r2SCAN on r2SCAN+rVV10 geometries run on glassy SiO2 of low density, one triplet O2 molecule (remark: not checked against measurements; the glass is a bond-switching model; the search can miss sites where the gas takes an electron or reacts) finished: solution energy at the most stable site (relative to the free gas, negative if bound, median of 5 cells) = -0.10 eV
r2SCAN+rVV10 run on methylated silica glass (SiCOH) with three Si atoms for every two methyl groups (simulation cell Si27C18O45H54), one HF molecule (remark: not checked against measurements; the glass is a bond-switching model) finished: solution energy at the most stable site (relative to the free gas, negative if bound, median of 5 cells) = -0.56 eV, ZPE-corrected solution energy at the most stable site (relative to the free gas, negative if bound, median of 5 cells) = -0.49 eV